Crystal & System & Functional & Remark & Initial-state O 1s binding energy relative to the average for oxygen in the defect-free film [eV] & O 1s binding energy shift in the initial-state approximation, relative to the same atom without the defect [eV] \\
\hline
low-density a-InGaZnO$_4$ (ρ = 4.75 g/cm³) & O atom (bonded to 1 In, 1 Ga and 1 Zn; 3.51 Å from the defect) at an O vacancy (charge 0; the missing O was bonded to 1 In and 2 Ga; nearest metals Ga at 1.5 Å, In at 1.9 Å, Ga at 2.7 Å, Zn at 3.2 Å and Zn at 3.3 Å) & DFT (r2SCAN) & not checked against measurements; a learned potential made the glass; with the core hole its sign may differ & -0.32 & -0.32 \\